Simulation summary

CuHfP$_{2}$ (P4/nmm)
functional: SevenNet-l3i5 (machine-learned potential)
elastic modulus C$_{44}$: 37.40 GPa
Hill-averaged Poisson ratio: 0.402
polycrystalline longitudinal sound velocity: 4.916 km s⁻¹
v$_{t}$ (polycrystal): 1.986 km s⁻¹
Debye temperature from elastic wave velocities: 273.0 K

2H-BaNiO3 (P63/mmc)
functional: HSE06
elastic modulus C$_{44}$: 2.33 GPa
Hill-averaged Poisson ratio: 0.382

Mn$_{3}$Fe$_{3}$Ni$_{4}$ (P4/mmm)
functional: MEAM (force field)
elastic modulus C$_{44}$: 72.35 GPa
Hill-averaged Poisson ratio: 0.337
polycrystalline longitudinal sound velocity: 5.540 km s⁻¹
v$_{t}$ (polycrystal): 2.748 km s⁻¹
Debye temperature from elastic wave velocities: 404.5 K

MgCo$_{4}$Ga$_{3}$ (R$\bar{3}$m)
functional: PET-OMat-S (machine-learned potential)
elastic modulus C$_{44}$: 70.23 GPa
Hill-averaged Poisson ratio: 0.275
polycrystalline longitudinal sound velocity: 5.762 km s⁻¹
v$_{t}$ (polycrystal): 3.212 km s⁻¹
Debye temperature from elastic wave velocities: 462.0 K

TiAu4 (I4/m)
functional: PBEsol
elastic modulus C$_{44}$: 80.10 GPa
Hill-averaged Poisson ratio: 0.370
polycrystalline longitudinal sound velocity: 3.828 km s⁻¹
v$_{t}$ (polycrystal): 1.739 km s⁻¹
Debye temperature from elastic wave velocities: 229.1 K

MgSc$_{2}$Ir (P4/mmm)
functional: PET-OMAD-S (machine-learned potential)
remark: doubtful: it relaxed to a cell whose proportions differ from the given one's by over 8%
elastic modulus C$_{44}$: 58.51 GPa
Hill-averaged Poisson ratio: 0.310
polycrystalline longitudinal sound velocity: 3.938 km s⁻¹
v$_{t}$ (polycrystal): 2.068 km s⁻¹
Debye temperature from elastic wave velocities: 254.9 K

Ba$_{2}$AuP (I4/mmm)
functional: PBEsol
elastic modulus C$_{44}$: 22.24 GPa
Hill-averaged Poisson ratio: 0.259
polycrystalline longitudinal sound velocity: 3.273 km s⁻¹
v$_{t}$ (polycrystal): 1.866 km s⁻¹
Debye temperature from elastic wave velocities: 201.2 K

Co2PdNi (P-6m2)
functional: PET-OMat-S (machine-learned potential)
elastic modulus C$_{44}$: 61.64 GPa
Hill-averaged Poisson ratio: 0.314
polycrystalline longitudinal sound velocity: 5.445 km s⁻¹
v$_{t}$ (polycrystal): 2.833 km s⁻¹
Debye temperature from elastic wave velocities: 410.7 K

TiWCu (P4/nmm)
functional: EAM (force field)
elastic modulus C$_{44}$: 90.99 GPa
Hill-averaged Poisson ratio: 0.288
polycrystalline longitudinal sound velocity: 4.770 km s⁻¹
v$_{t}$ (polycrystal): 2.602 km s⁻¹
Debye temperature from elastic wave velocities: 347.7 K

Ni3AuSn6 (R-3m)
functional: MACE-MPA-0 (machine-learned potential)
elastic modulus C$_{44}$: 38.09 GPa
Hill-averaged Poisson ratio: 0.326
polycrystalline longitudinal sound velocity: 3.769 km s⁻¹
v$_{t}$ (polycrystal): 1.913 km s⁻¹
Debye temperature from elastic wave velocities: 232.9 K

Sn2Si3C2Ge3 (I-4m2)
functional: MACE-MPA-0 (machine-learned potential)
remark: doubtful: it relaxed to a cell whose proportions differ from the given one's by over 8%
elastic modulus C$_{44}$: 37.60 GPa
Hill-averaged Poisson ratio: 0.337
empirically estimated Vickers hardness: 5.073 GPa
polycrystalline longitudinal sound velocity: 5.251 km s⁻¹
v$_{t}$ (polycrystal): 2.601 km s⁻¹
Debye temperature from elastic wave velocities: 326.6 K

YHfP$_{2}$ (R$\bar{3}$m)
functional: PET-MAD-S 1.6 (machine-learned potential)
elastic modulus C$_{44}$: 94.30 GPa
Hill-averaged Poisson ratio: 0.242
polycrystalline longitudinal sound velocity: 5.428 km s⁻¹
v$_{t}$ (polycrystal): 3.166 km s⁻¹
Debye temperature from elastic wave velocities: 384.8 K

Ru$_{3}$Ir$_{2}$Co (P$\bar{3}$m1)
functional: r2SCAN
remark: doubtful
elastic modulus C$_{44}$: 168.0 GPa
Hill-averaged Poisson ratio: 0.237

Sr$_{3}$Ni (P6$_{3}$22)
functional: SevenNet-l3i5 (machine-learned potential)
elastic modulus C$_{44}$: 7.54 GPa
Hill-averaged Poisson ratio: 0.326
polycrystalline longitudinal sound velocity: 2.866 km s⁻¹
v$_{t}$ (polycrystal): 1.455 km s⁻¹
Debye temperature from elastic wave velocities: 140.2 K

CaNi$_{2}$Ga (P6$_{3}$/mmc)
functional: MACE-MPA-0 (machine-learned potential)
elastic modulus C$_{44}$: 22.39 GPa
Hill-averaged Poisson ratio: 0.280
polycrystalline longitudinal sound velocity: 4.634 km s⁻¹
v$_{t}$ (polycrystal): 2.560 km s⁻¹
Debye temperature from elastic wave velocities: 322.1 K

CsRbI$_{2}$Cl$_{12}$ (R$\bar{3}$m)
functional: PET-MAD-S 1.6+D3(BJ) (machine-learned potential)
elastic modulus C$_{44}$: 7.10 GPa
frequency of the highest optical mode at Γ in the computed cell: 280.6 1/cm
mixing energy relative to CsICl$_{6}$ and RbICl$_{6}$ in the R$\bar{3}$m structure: -0.567 meV/atom
Hill-averaged Poisson ratio: 0.277
polycrystalline longitudinal sound velocity: 2.749 km s⁻¹
v$_{t}$ (polycrystal): 1.528 km s⁻¹